Calculated properties

We ran PBEsol ΔSCF on r2SCAN+rVV10 geometries on a surface Hf atom (bonded to 6 O, and to O of the adsorbate; 1.8 Å below the adsorbate-free surface's top heavy atom) beside intact adsorbed MoO2Cl2 on monoclinic HfO2(-111) hydroxylated to 2.3 bridged and 2.3 terminal OH groups/nm² (at a coverage of 0.76/nm²) (remark: its lab check passed, but had no case like this; less sure for a transition metal in a compound) and found that its Hf 4f7/2 chemical shift referenced to the substrate's own Hf 4f7/2 line is 0.07 eV.